Computed values

Calculations on Nb_Mo–H_ad complex in free-standing monolayer 2H-MoS2 with r2SCAN+rVV10 (remark: the same atoms are lower as another defect; not checked against measurements) yield a pair binding energy (positive means attraction) for neutral pair from neutral constituents of 1.49 eV.
With rev-vdW-DF2, we obtain for the cross-layer V_Se–P_Se complex in freestanding single-layer 2H-WSe2 (remark: not checked against measurements) a pair binding energy (positive means attraction) for neutral pair from neutral constituents of 0.11 eV.
With rev-vdW-DF2, we obtain for C on B's site beside C on N's site in free-standing monolayer h-BN (remark: not checked against measurements) a pair binding energy (positive means attraction) for neutral pair from neutral constituents of 4.00 eV.
Calculations on Sn_W+V_S defect complex in free-standing 2H-WS2 single layer with r2SCAN+rVV10 (remark: not checked against measurements) yield a pair binding energy (positive means attraction) for neutral pair from neutral constituents of 1.25 eV.
Calculations on Mn on Mo's site beside a vacancy of Te in free-standing monolayer 2H-MoTe2 with rev-vdW-DF2 (remark: not checked against measurements) yield a pair binding energy (positive means attraction) for neutral pair from neutral constituents of 0.35 eV.
With r2SCAN+rVV10, we obtain for Nb_Mo+V_Se defect complex in free-standing 2H-MoSe2 single layer (remark: not checked against measurements) a pair binding energy (positive means attraction) for neutral pair from neutral constituents of 0.14 eV.